| formula | space group | system | measured | theory | remark | result |
|---|---|---|---|---|---|---|
| NiO | R-3m | - | ordered moment 2 μB (rhombohedral, for Ni, neutron diffraction) | AM05 | - | highest spin moment of any atom 1.220 Bohr magnetons |
| Ir2ZnGa | P4/mmm | V_Ga^{×} defect, 32-atom simulation cell | - | DFT-r2SCAN | - | average outward breathing displacement of the defect's nearest neighbours 0.003 Å; largest displacement of a host atom 0.078 Å |
| BaCu4P2 | C2/m | Se substituting for P, 1 in 10 | - | HISS | - | average DOS within approximately ±0.4 eV of the Fermi level 0.207 states/eV per atom |
| Sr2Au3ZnGa4 | P-4m2 | - | - | vdW-DF2 | - | average DOS within approximately ±0.4 eV of the Fermi level 0.464 states/eV per atom |
| LaNiO3 | R-3c | Rh substituting for Ni, 12.5% Rh | - | DFT-r2SCAN | - | average DOS within approximately ±0.4 eV of the Fermi level 0.208 states/eV per atom; highest spin moment of any atom 1.268 Bohr magnetons |
| L12 Ni3Ge | - | Zn_Ge defect, on 1 of 8 sublattice sites | - | DFT (LDA) | doubtful: it includes the strain energy of another functional's geometry | substitution energy 0.62 eV |
| Ta4NbMoC3 | P3m1 | V_Ta^{×} defect (site 1 of 4), 36-atom simulation cell | - | DFT-HSE06 | - | average DOS within approximately ±0.4 eV of the Fermi level 0.266 states/eV per atom |
| Ag4GeSb3Te8 | R-3m | Ge_Te^{×} defect (next to 3 Ag and 3 Sb), 32-atom simulation cell | - | HISS | - | average DOS within approximately ±0.4 eV of the Fermi level 0.266 states/eV per atom |